Simulation summary

We ran r2SCAN on amorphous In-Ga-Sn-O (In:Ga:Sn = 1:1:1) (remark: a learned potential made the glass; not checked against measurements) and found that its mean net Bader charge of In is 1.97 e, its mean net Bader charge of Ga is 1.96 e, its mean net Bader charge of Sn is 2.55 e and its mean net Bader charge of O is -1.30 e. When an In atom (bonded to 5 O at 2.07 to 2.40 Å) in amorphous In-Ga-Zn-O (In:Ga:Zn = 2:1:1) (defect-free, melt-quenched sample 1) is calculated with LAK on r2SCAN geometries (remark: such values missed their lab check, which had only other elements; a learned potential made the glass), the C_Q (e²qQ/h) of ¹¹⁵In is 172 MHz.